Simulation summary

| crystal | symmetry | case | theory | result |
|---|---|---|---|---|
| GaF | Pbcm | - | DFT-r2SCAN | net spin moment 0.0 μ_B/atom |
| LiTa6Nb12C15S6 | P-31m | - | DFT-r2SCAN | surface energy weighted by Wulff facet area fractions 0.60 J/m²; area fraction of the dominant facet family in the Wulff shape 79 %; flatness of the Wulff polyhedron 6.95; crystal elongation from the Wulff construction 1; degree of sphericity of the equilibrium crystal habit 0.52; formation energy of a 5-nanometer particle -0.711 eV atom⁻¹ |
| Ti4Re3Pd | P4/mmm | - | DFT-r2SCAN | ΔEf -0.5 eV atom⁻¹ |
| Ca3Sc2Sn3 | P63/mcm | (10-12) surface plane | DFT-r2SCAN | specific surface energy 0.8 J/m² |
| YNi4Ga | Cmmm | (010) surface, slab: large | the study of adsorption in BEEF-vdW (on RPBE's structures) | BEEF-vdW ensemble uncertainty in the H adsorption energy 0.08 eV; BEEF-vdW ensemble uncertainty in the N adsorption energy 0.34 eV; σ_BEEF-vdW(ΔE_ads(H) − ΔE_ads(N)) 0.39 eV |
| Ti5ON4 | Immm | - | DFT-r2SCAN | net spin moment 0.0 μ_B/atom |
| VO2(IO3) | Cc | - | DFT-HSE06 | theoretical lowest direct bandgap 3.40 eV |
| CuTaO3 | R-3c | - | DFT-r2SCAN | net spin moment 0.0 μ_B/atom |
| Mg14FeCrO16 | Pmmm | - | r2SCAN+U | net spin moment 0.0 μ_B/atom |
| Mg4Ti15ReN20 | P4/m | - | DFT-r2SCAN | calculated density 5.61 g/cm3; crystal binding energy relative to isolated atoms 6.20 eV atom⁻¹; density of states at the Fermi energy 0.252 per eV per atom |
| PdRuIr2Te8 | P-1 | (100) surface plane | r2SCAN+rVV10 | specific surface energy 0.7 J/m² |
| Cs2BiF7 | Fmm2 | - | r2SCAN+rVV10 | volume per atom 23 A^3/atom |
| LiMg6InTe8 | Imm2 | - | r2SCAN+rVV10 | modulus of rigidity 13 GPa; Young's modulus E 34 GPa |
| CaPbGe | Cmcm | - | DFT-r2SCAN | net spin moment 0.0 μ_B/atom |
| NaAlGeSe4 | I222 | - | r2SCAN+rVV10 | calculated density 3.95 g/cm3; decomposition energy (negative if stable) -6 meV atom⁻¹; crystal binding energy relative to isolated atoms 3.65 eV atom⁻¹ |
| PoO(TeO3) | C2/c | - | DFT-HSE06 | theoretical lowest direct bandgap 3.75 eV |